Calculated properties

Within PBEsol+D3(BJ), bismuth selenide in No. 159 (+2% (101̄0) biaxial strain, out-of-plane dimension fixed) is found to have a hole mass (harmonic mean over directions) of 1.068 m_e. When unstrained Bi2Se3 (R-3m) is measured, the hole mass is 0.12 m_e.
Within r2SCAN+D3(BJ), Ga₂ScB₃N₆ in No. 189 (in the Ga₂AlB₃N₆ lattice) (remark: doubtful) is found to have a hole mass (harmonic mean over directions) of 0.956 m_e.
Sr₂AuO₂I in No. 166 was studied in DFT-r2SCAN (remark: doubtful), where its hole mass (harmonic mean over directions) equals 6.559 m_e.
Sn2Mg2SSe3 in P3m1 was studied in DFT-PBEsol (remark: doubtful), where its hole mass (harmonic mean over directions) equals 0.558 m_e.